1. InGeTe2 (space group R-3m), +1.5% biaxial strain parallel to (0001): rev-vdW-DF2 minimum optical phonon frequency ω_min at the Γ point (imaginary modes negative) 37.90 cm^-1
2. cubic WO3, +2.25% shear, axes [001] and [110]: HSE minimum optical phonon frequency ω_min at the Γ point (imaginary modes negative) -339.2 cm^-1
3. PdLiIn2 (space group Fm-3m): HSE12s minimum optical phonon frequency ω_min at the Γ point (imaginary modes negative) 118.5 cm^-1
4. MgNbCu4 (space group F-43m): HSE minimum optical phonon frequency ω_min at the Γ point (imaginary modes negative) 87.06 cm^-1
5. InB4N3As2 (space group R3m): r²SCAN minimum optical phonon frequency ω_min at the Γ point (imaginary modes negative) 43.60 cm^-1
6. HfPt2S2Se4 (space group C2/m): HSE06+D3(BJ) minimum optical phonon frequency ω_min at the Γ point (imaginary modes negative) -28.39 cm^-1
7. Ag2ZnGeTe4 (space group I-42m): rev-vdW-DF2 minimum optical phonon frequency ω_min at the Γ point (imaginary modes negative) 24.28 cm^-1
8. ordered Mo0.75W0.25N (space group P-6m2), ε_[11-20] = -0.8%, uniaxial: GGA-PBEsol minimum optical phonon frequency ω_min at the Γ point (imaginary modes negative) 121.5 cm^-1